Calculated properties

When Mg<sub>3</sub>SSe<sub>2</sub> [P3m1, #156] (uniaxial strain ε = -1.5% along [11-20]) is calculated with DFT (PBE), the lowest optical phonon at the zone centre (negative if imaginary) is 47.84 cm⁻¹ and the mean electronic relative permittivity is 4.453. When a sheet of Al2SeS (on the lattice of Ga2SeS) is calculated with DFT-LDA, the lowest optical phonon at the zone centre (negative if imaginary) is 70.29 cm⁻¹. When Al<sub>3</sub>NPAs [P3m1, #156] (under biaxial strain of +1% in the (0001) plane) is calculated with MACE-MPA-0 (machine-learned potential), the lowest optical phonon at the zone centre (negative if imaginary) is 84.69 cm⁻¹. We ran MACE-MPA-0 (machine-learned potential) on Mn<sub>4</sub>CoP [P4/mcc, #124] and found that its lowest optical phonon at the zone centre (negative if imaginary) is 78.03 cm⁻¹.